Relaxed structures from a DFT study of B on Si's site next to interstitial F in SiGe (F-43m); an ordered alloy

They can include metastable forms, forms that only their symmetry keeps from distorting, and reference structures, such as a clean host or a free molecule. Many lattices were held, and may come from another functional. Learned potentials proposed many of the starting structures, and made any amorphous part.

A supercell with the defect (1 B, 1 F, 108 Ge and 107 Si atoms, charge -1, net moment 1 μB), relaxed in HSE06:
217
Lattice="-0.0001 0 -16.6403 16.6402 0 0.0001 0 -16.6402 0" pbc="T T T"
Ge 16.625 -16.632 -16.632
Ge 2.772 -13.867 -16.637
Ge 8.344 -13.869 -16.618
Ge 0.007 -11.086 -16.626
Ge 11.104 -11.11 -16.63
Ge 13.866 -8.32 -16.638
Ge 13.87 -2.754 -16.619
Ge 13.826 -13.911 -16.44
F 11.818 -15.871 -15.908
Si 6.938 -15.259 -15.258
Si 4.165 -12.482 -15.253
Si 6.953 -9.728 -15.253
Si 4.141 -6.953 -15.252
Si 9.707 -6.934 -15.254
Si 15.252 -6.928 -15.253
Si 12.474 -4.156 -15.26
Si 1.366 -4.141 -15.254
Si 4.159 -1.386 -15.253
Si 1.381 -15.246 -15.247
Si 9.786 -12.533 -15.221
Si 15.276 -12.457 -15.227
Si 1.388 -9.706 -15.243
Si 12.488 -9.711 -15.246
Si 6.881 -4.21 -15.249
Si 9.615 -1.476 -15.229
Si 15.201 -1.308 -15.224
B 12.657 -15.066 -15.075
Ge 2.772 -16.636 -13.867
Ge 8.34 -16.616 -13.861
Ge 13.814 -16.441 -13.92
Ge 5.558 -13.869 -13.869
Ge 11.295 -13.909 -13.907
Ge 2.791 -11.085 -13.862
Ge 8.355 -11.126 -13.877
Ge 0.009 -8.301 -13.863
Ge 5.565 -8.326 -13.873
Ge 11.097 -8.32 -13.868
Ge 2.769 -5.527 -13.873
Ge 8.321 -5.545 -13.868
Ge 13.864 -5.535 -13.87
Ge 5.547 -2.771 -13.865
Ge 11.114 -2.754 -13.863
Ge 16.607 -2.738 -13.879
Ge 0.021 -13.844 -13.844
Ge 13.89 -11.07 -13.843
Si 4.165 -15.253 -12.481
Si 9.786 -15.22 -12.529
Si 15.269 -15.228 -12.464
Si 1.41 -12.466 -12.465
Si 6.951 -12.485 -12.485
Si 12.507 -12.456 -12.456
Si 4.177 -9.701 -12.477
Si 9.714 -9.714 -12.482
Si 15.269 -9.682 -12.465
Si 1.392 -6.915 -12.478
Si 6.941 -6.934 -12.482
Si 12.481 -6.928 -12.482
Si 4.158 -4.15 -12.48
Si 9.718 -4.149 -12.489
Si 15.248 -4.142 -12.486
Si 1.376 -1.378 -12.484
Si 6.946 -1.374 -12.488
Si 12.51 -1.308 -12.533
Ge 0.002 -16.623 -11.092
Ge 11.102 -16.632 -11.109
Ge 2.791 -13.862 -11.085
Ge 8.354 -13.877 -11.125
Ge 13.89 -13.844 -11.072
Ge 0.012 -11.081 -11.081
Ge 5.565 -11.097 -11.097
Ge 11.108 -11.085 -11.085
Ge 2.778 -8.313 -11.095
Ge 8.324 -8.326 -11.099
Ge 13.871 -8.301 -11.085
Ge 5.545 -5.547 -11.104
Ge 11.091 -5.544 -11.097
Ge 16.636 -5.527 -11.097
Ge 2.762 -2.767 -11.1
Ge 8.328 -2.767 -11.102
Ge 13.854 -2.738 -11.127
Ge 5.549 -0.001 -11.097
Si 6.953 -15.253 -9.727
Si 1.386 -15.244 -9.708
Si 12.487 -15.246 -9.712
Si 4.177 -12.477 -9.701
Si 9.713 -12.481 -9.713
Si 15.269 -12.466 -9.683
Si 1.395 -9.698 -9.698
Si 6.94 -9.707 -9.707
Si 12.491 -9.705 -9.705
Si 4.163 -6.93 -9.707
Si 9.709 -6.938 -9.712
Si 15.256 -6.915 -9.701
Si 1.386 -4.153 -9.707
Si 6.934 -4.16 -9.722
Si 12.48 -4.141 -9.727
Si 4.154 -1.384 -9.714
Si 9.716 -1.379 -9.716
Si 15.25 -1.378 -9.717
Ge 13.867 -16.636 -8.321
Ge 0.009 -13.862 -8.303
Ge 5.565 -13.873 -8.326
Ge 11.097 -13.867 -8.321
Ge 2.78 -11.094 -8.314
Ge 8.324 -11.098 -8.324
Ge 13.872 -11.085 -8.302
Ge -0.001 -8.313 -8.315
Ge 5.548 -8.322 -8.322
Ge 11.092 -8.335 -8.332
Ge 8.316 -5.552 -8.335
Ge 2.772 -5.545 -8.322
Ge 13.861 -5.527 -8.325
Ge 5.541 -2.778 -8.338
Ge 11.093 -2.771 -8.326
Ge 16.633 -2.767 -8.331
Ge 2.759 -0.001 -8.335
Ge 8.323 0 -8.327
Si 4.14 -15.251 -6.954
Si 12.482 -6.952 -6.952
Si 6.925 -1.39 -6.95
Si 9.708 -15.254 -6.935
Si 15.252 -15.253 -6.928
Si 1.393 -12.477 -6.916
Si 6.942 -12.482 -6.933
Si 12.481 -12.482 -6.928
Si 4.164 -9.707 -6.93
Si 9.71 -9.714 -6.935
Si 15.257 -9.701 -6.916
Si 1.386 -6.93 -6.931
Si 6.935 -6.936 -6.935
Si 4.158 -4.159 -6.936
Si 9.705 -4.168 -6.949
Si 15.253 -4.151 -6.935
Si 1.379 -1.384 -6.94
Si 12.481 -1.386 -6.935
Ge 11.087 -5.58 -5.579
Ge 2.756 -2.778 -5.553
Ge 8.313 -2.781 -5.567
Ge 5.51 -0.008 -5.583
Ge 2.768 -13.873 -5.528
Ge 8.322 -13.869 -5.545
Ge 13.865 -13.869 -5.536
Ge 5.547 -11.104 -5.546
Ge 11.092 -11.102 -5.54
Ge 16.637 -11.097 -5.528
Ge 2.772 -8.322 -5.545
Ge 8.317 -8.336 -5.55
Ge 13.861 -8.326 -5.529
Ge 5.545 -5.549 -5.549
Ge 16.63 -5.547 -5.548
Ge 13.868 -2.771 -5.546
Ge 11.089 -0.005 -5.548
Ge 16.637 -0.001 -5.544
Si 6.88 -15.251 -4.214
Si 12.476 -15.259 -4.155
Si 4.16 -12.482 -4.151
Si 1.387 -9.707 -4.153
Si 6.937 -9.723 -4.157
Si 4.159 -6.936 -4.159
Si 9.705 -6.948 -4.166
Si 15.251 -6.934 -4.152
Si 1.372 -4.16 -4.159
Si 6.932 -4.163 -4.162
Si 12.484 -4.209 -4.212
Si 4.144 -1.39 -4.169
Si 9.695 -1.397 -4.171
Si 1.367 -15.254 -4.141
Si 9.72 -12.494 -4.145
Si 15.249 -12.485 -4.143
Si 12.48 -9.728 -4.14
Si 15.246 -1.374 -4.148
Ge 13.874 -16.616 -2.754
Ge 5.548 -13.869 -2.772
Ge 2.77 -11.097 -2.769
Ge 8.331 -11.107 -2.762
Ge 5.544 -8.335 -2.777
Ge 11.093 -8.328 -2.769
Ge 16.635 -8.326 -2.769
Ge 2.758 -5.552 -2.778
Ge 8.316 -5.565 -2.778
Ge 13.865 -5.545 -2.772
Ge 5.527 -2.781 -2.781
Ge 11.09 -2.834 -2.839
Ge 16.632 -2.766 -2.766
Ge 2.767 0 -2.771
Ge 8.25 -0.009 -2.843
Ge 11.116 -13.869 -2.749
Ge 16.609 -13.877 -2.739
Ge 13.857 -11.126 -2.739
Si 9.614 -15.241 -1.48
Si 12.505 -1.475 -1.477
Si 4.159 -15.254 -1.386
Si 1.381 -12.481 -1.38
Si 6.949 -12.494 -1.373
Si 4.159 -9.714 -1.383
Si 9.718 -9.718 -1.376
Si 15.251 -9.714 -1.38
Si 1.381 -6.938 -1.384
Si 6.928 -6.948 -1.388
Si 12.48 -6.934 -1.387
Si 4.145 -4.168 -1.389
Si 9.696 -4.164 -1.396
Si 15.244 -4.149 -1.375
Si 1.378 -1.379 -1.378
Si 6.922 -1.398 -1.398
Si 15.205 -15.221 -1.308
Si 12.513 -12.533 -1.308
Ge 10.567 -0.534 -0.527
Ge 5.554 -11.102 -0.002
Ge 2.761 -8.335 -0.002
Ge 8.324 -8.328 0
Ge 5.514 -5.581 -0.006
Ge 11.087 -5.547 -0.007
Ge 16.637 -5.544 -0.002
Ge 2.768 -2.771 0
Ge 8.253 -2.835 -0.004
Ge 5.546 -0.005 -0.004
